monoclinic HfO₂, interstitial H atom complexed with a Sr dopant on a Hf site, μ_tot(q = -2) = 1 μB, μ_tot(q = -3) = 0 μB by HSE06 + one-dimensional multiphonon theory (remark: one charge is never the lowest (negative U); the pair isn't bound at some charges; one vibration describes it poorly; the host also self-traps holes; from an extrapolated curve; other routes probably dominate; near or past the s-wave limit, so it only shows fast capture; depends on where the coupling is taken; such values missed their lab check badly, and real capture can be far faster) -> direct multiphonon capture cross-section at 300 K (hole capture at charge -3) 2.2e-16 cm², direct multiphonon capture cross-section at 150 K (hole capture at charge -3) 1.2e-16 cm², direct multiphonon capture cross-section at 450 K (hole capture at charge -3) 5.6e-16 cm², direct multiphonon capture coefficient at 300 K (hole capture at charge -3) 1.4e-09 cm³/s, activation energy of the capture cross-section near 300 K (hole capture at charge -3) 0.05 eV